DFT results

We ran RPBE on PBEsol geometries on Ta_Mo at the 71° mixed 1/2⟨111⟩ dislocation in Mo (#229) (b = 1/2⟨111⟩, line direction ⟨111⟩, slip plane (110), defect spacing of 8.1 Å along the line) (remark: the same calculation in r2SCAN missed its lab check in other metals) and found that its binding energy to the dislocation (positive = attractive) is 0.17 eV.